Simulation summary

r²SCAN+rVV10 gives monoclinic VMoO5F [Pm] a net moment of 0.00 μB per atom.
r²SCAN+U gives rhombohedral Al2CrMoO6 [R3] a net moment of 0.00 μB per atom.
r²SCAN+rVV10 predicts that rhombohedral NiPtCl6 [R3] (remark: the magnetic order is undecided) has a net moment of 0.25 μB per atom.
r²SCAN+U+rVV10 gives rhombohedral MoCl3 [R-3c] (remark: the magnetic order is undecided) a net moment of 0.75 μB per atom.
DFT (r2SCAN) gives Y4RhSi3 [C2/m] a net moment of 0.10 μB per atom.
r²SCAN+U+rVV10 gives orthorhombic VBr3 [Ama2] a net moment of 0.50 μB per atom.
DFT (r2SCAN) predicts that monoclinic KFeHfTe4 [Cm] has a net moment of 0.00 μB per atom.
r²SCAN+U predicts that Ni2MnO4 [Imma] (remark: the magnetic order is undecided) has a net moment of 0.14 μB per atom.
DFT-PBE predicts that cubic spinel ZnIn2S4 has a net moment of 0.00 μB per atom.
DFT (r2SCAN) predicts that tetragonal Rb2CuFe(CN)6 [I4/mmm] has a net moment of 0.06 μB per atom.
DFT (r2SCAN) gives K2Cu9S8 [Immm] a net moment of 0.00 μB per atom.
DFT (r2SCAN) gives Zr3Fe4Ge4 [Immm] a net moment of 0.00 μB per atom.